Calculated properties

1. diamond cubic Si (space group Fd-3m), vacancy of Si next to interstitial Li, charge +1, spin 1, about C3v symmetry: DD-PBE0 on HSE06 geometries total spin population on the Li atoms 0.27 electrons, total spin population on the Si atoms 1.73 electrons